DFT (r2SCAN) gives CFe$_{2}$Ge$_{2}$Sc$_{2}$ (C2/m, No. 12) a ⟨q$_{Bader}$⟩(Sc) of 1.63 e, a ⟨q$_{Bader}$⟩(Fe) of 0.23 e, a ⟨q$_{Bader}$⟩(Ge) of -1.01 e and a ⟨q$_{Bader}$⟩(C) of -1.70 e.